Simulation summary

With ωB97M-V//ωB97X-D3(BJ), we obtain for the gas-phase dissociation MoO2(NH2)(iPr-amd)⁺ → MoO2(iPr-amd) + NH2⁺ (iPr-amd: N,N'-diisopropylacetamidinato) (remark: not checked against measurements) a dissociation energy at 0 K of 6.11 eV.
With ωB97M-V//ωB97X-D3(BJ), we obtain for the gas-phase dissociation PH2(SMe)⁺ → PH2 + SMe⁺ (rearranged) (remark: not checked against measurements) a dissociation energy at 0 K of 2.01 eV.
Calculations on the gas-phase dissociation SnH2(CO)⁻ (in loosely held pieces) → SnH(CO)⁻ + H with ωB97M-V//ωB97X-D3(BJ) (remark: not checked against measurements) yield a dissociation energy at 0 K of 2.28 eV.
With ωB97M-V//ωB97X-D3(BJ), we obtain for the gas-phase dissociation Sn(OH)(iPr-amd)⁺ → Sn(OH)⁺ + iPr-amd (iPr-amd: N,N'-diisopropylacetamidinato) (remark: not checked against measurements) a dissociation energy at 0 K of 2.99 eV.
Calculations on the gas-phase dissociation CrO2(NEtMe)2⁺ → CrO2(NEtMe) + NEtMe⁺ (rearranged) with ωB97M-V//ωB97X-D3(BJ) (remark: not checked against measurements; the double hybrid and the other functionals disagree; spin-contaminated) yield a dissociation energy at 0 K of -0.03 eV.
Calculations on the gas-phase dissociation YCl2(OtBu)⁺ → YCl2⁺ + OtBu with ωB97M-V//ωB97X-D3(BJ) (remark: not checked against measurements) yield a dissociation energy at 0 K of 2.45 eV.
Calculations on the gas-phase dissociation Mg(OH)(hfac)⁻ → Mg(OH) + hfac⁻ (hfac: hexafluoroacetylacetonato) with ωB97M-V//ωB97X-D3(BJ) (remark: not checked against measurements) yield a dissociation energy at 0 K of 3.37 eV.
With ωB97M-V//ωB97X-D3(BJ), we obtain for the gas-phase dissociation LaCl3(PMe3)⁺ → LaCl2(PMe3)⁺ + Cl (remark: not checked against measurements) a dissociation energy at 0 K of 2.31 eV.
Calculations on the gas-phase dissociation Zr(tBu)(OMe)3⁺ → Zr(OMe)3⁺ + tBu with ωB97M-V//ωB97X-D3(BJ) (remark: not checked against measurements) yield a dissociation energy at 0 K of 1.65 eV.
Calculations on the gas-phase dissociation AlMe2(iPr-amd)⁺ → AlMe2⁺ + iPr-amd (iPr-amd: N,N'-diisopropylacetamidinato) with ωB97M-V//ωB97X-D3(BJ) (remark: not checked against measurements) yield a dissociation energy at 0 K of 3.81 eV.
With ωB97M-V//ωB97X-D3(BJ), we obtain for the gas-phase dissociation CoCl2(thf)⁺ → CoCl(thf) + Cl⁺ (thf: tetrahydrofuran) (remark: not checked against measurements) a dissociation energy at 0 K of 7.81 eV.
Calculations on the gas-phase dissociation Mo(CO)5(SMe2)⁺ → Mo(CO)5 + Me2S⁺ with ωB97M-V//ωB97X-D3(BJ) (remark: not checked against measurements; far from the other functionals) yield a dissociation energy at 0 K of 2.77 eV.
Calculations on the gas-phase dissociation Sb(OH)(OiPr)2⁺ → Sb(OH)(OiPr) + OiPr⁺ (rearranged) with ωB97M-V//ωB97X-D3(BJ) (remark: not checked against measurements) yield a dissociation energy at 0 K of 0.00 eV.
With ωB97M-V//ωB97X-D3(BJ), we obtain for the gas-phase dissociation SbCl2(OtBu)⁻ → SbCl2 + OtBu⁻ (remark: not checked against measurements) a dissociation energy at 0 K of 2.88 eV.
Calculations on the gas-phase dissociation La(NH2)(OiPr)2⁻ → La(OiPr)2⁻ + NH2 with ωB97M-V//ωB97X-D3(BJ) (remark: not checked against measurements) yield a dissociation energy at 0 K of 3.57 eV.
Calculations on the gas-phase dissociation Si(NMe2)2(OH)⁺ → Si(NMe2)(OH) + NMe2⁺ (rearranged) with ωB97M-V//ωB97X-D3(BJ) (remark: not checked against measurements) yield a dissociation energy at 0 K of 2.18 eV.
With ωB97M-V//ωB97X-D3(BJ), we obtain for the gas-phase dissociation ScCp2(SH)⁻ → ScCp(SH)⁻ + Cp (remark: not checked against measurements; a ground state's spin is unsure) a dissociation energy at 0 K of 4.27 eV.
Calculations on the gas-phase dissociation MgCpCl⁻ → MgCp⁻ + Cl with ωB97M-V//ωB97X-D3(BJ) (remark: not checked against measurements) yield a dissociation energy at 0 K of 4.14 eV.
Calculations on the gas-phase dissociation Nb(O)HEt2⁻ (rearranged) → Nb(O)HEt + C2H5⁻ with ωB97M-V//ωB97X-D3(BJ) (remark: not checked against measurements) yield a dissociation energy at 0 K of 3.88 eV.
Calculations on Cl atom loss from gas-phase WCl5(NiPr2)⁻ to give WCl4(NiPr2)⁻ with ωB97M-V//ωB97X-D3(BJ) (remark: not checked against measurements; far from the other functionals) yield a dissociation energy at 0 K of 2.72 eV.
Calculations on the gas-phase dissociation NiMe2(tmeda)⁺ → NiMe(tmeda) + CH3⁺ (tmeda: tetramethylethylenediamine) with ωB97M-V//ωB97X-D3(BJ) (remark: not checked against measurements) yield a dissociation energy at 0 K of 5.91 eV.
With ωB97M-V//ωB97X-D3(BJ), we obtain for the gas-phase dissociation YCl3(NCMe)⁻ (rearranged) → YCl3⁻ + MeCN (NCMe: acetonitrile) (remark: not checked against measurements) a dissociation energy at 0 K of 1.34 eV.
Calculations on the gas-phase dissociation V(SiMe3)Cl3⁺ (rearranged) → VCl3 + SiMe3⁺ with ωB97M-V//ωB97X-D3(BJ) (remark: not checked against measurements) yield a dissociation energy at 0 K of 1.28 eV.
Calculations on the gas-phase dissociation MoF5(NiPr2)⁻ → MoF4(NiPr2) + F⁻ with ωB97M-V//ωB97X-D3(BJ) (remark: not checked against measurements) yield a dissociation energy at 0 K of 3.40 eV.
With ωB97M-V//ωB97X-D3(BJ), we obtain for the gas-phase dissociation MoCl5(thf)⁺ → MoCl4(thf)⁺ + Cl (thf: tetrahydrofuran) (remark: not checked against measurements; far from the other functionals) a dissociation energy at 0 K of 1.02 eV.
Calculations on the gas-phase dissociation AsMe2(NEt2)⁺ → AsMe2⁺ + NEt2 with ωB97M-V//ωB97X-D3(BJ) (remark: not checked against measurements) yield a dissociation energy at 0 K of 2.96 eV.
Calculations on the gas-phase dissociation CrO2(OiPr)2⁺ → CrO2(OiPr)⁺ (rearranged) + OiPr with ωB97M-V//ωB97X-D3(BJ) (remark: not checked against measurements; the double hybrid and the other functionals disagree; the ion is at best metastable) yield a dissociation energy at 0 K of 1.59 eV.
With ωB97M-V//ωB97X-D3(BJ), we obtain for the gas-phase dissociation Mn(OH)(Me-amd)⁺ → Mn(Me-amd)⁺ + OH (Me-amd: N,N'-dimethylacetamidinato) (remark: not checked against measurements) a dissociation energy at 0 K of 3.10 eV.
Calculations on the gas-phase dissociation Y(vinyl)3⁺ (rearranged) → Y(vinyl)2⁺ + C2H3 with ωB97M-V//ωB97X-D3(BJ) (remark: not checked against measurements) yield a dissociation energy at 0 K of 3.66 eV.
Calculations on the gas-phase dissociation GaMe3(py)⁺ → GaMe2(py) + CH3⁺ (py: pyridine) with ωB97M-V//ωB97X-D3(BJ) (remark: not checked against measurements) yield a dissociation energy at 0 K of 5.40 eV.
With ωB97M-V//ωB97X-D3(BJ), we obtain for the gas-phase dissociation MgCp(CF3)⁻ → Mg(CF3)⁻ + Cp (remark: not checked against measurements) a dissociation energy at 0 K of 2.41 eV.
With ωB97M-V//ωB97X-D3(BJ), we obtain for the gas-phase dissociation LaCl2(OtBu)⁻ → LaCl(OtBu)⁻ + Cl (remark: not checked against measurements) a dissociation energy at 0 K of 5.38 eV.